Calculated properties

We ran r²SCAN on a neutral La interstitial in La2Co2Si in R-3m (35-atom cell) and found that its largest displacement magnitude among host-lattice atoms is 0.763 Å.
We ran r2SCAN+SOC on the (001) surface of ZrIr in Cmcm (4.3 Å film) and found that its vacuum work function is 3.90 eV.
We ran DD-PBE0 on a neutral nitrogen vacancy defect (VN) (next to 2 Ga and 2 In) in In3Ga2AlN6 in P2 (24-site supercell) (remark: doubtful) and found that its theoretical largest spacing between adjacent energy levels near the Fermi level is 1.621 eV, its net magnetic moment of the simulation cell (spin only) is 0.250 μ_B and its maximum local spin moment is 0.019 μ_B.
We ran r²SCAN on a neutral niobium vacancy defect (VNb) in a sheet of NbMoSe4 (36-site supercell) and found that its DOS within ~0.4 eV of E_F is 0.418 states/eV per atom.
We ran vdW-DF2 on Si2CSn in Fmm2 (remark: doubtful: the gap is so narrow that the bands may be crossed or inverted) and found that its theoretical direct band gap is 0.018 eV.
We ran PBEsol on a neutral Na-on-Ag antisite in NaAgF2 in P63/mmc (32-atom cell) and found that its average outward displacement of the defect's nearest neighbors is -0.087 Å and its largest displacement magnitude among host-lattice atoms is 0.088 Å.
When a (010)-oriented Rb2Cd2OSe2 surface in C2/m (thickness t = 10.6 Å) is calculated with MS0 (remark: doubtful: it includes the strain energy of another functional's geometry), the surface formation energy is 0.41 J m⁻².
When a neutral barium vacancy defect (VBa) in Ba2CaPd3Bi4 in P-4m2 (30-site supercell) is calculated with HSE06, the DOS within ~0.4 eV of E_F is 0.423 states/eV per atom.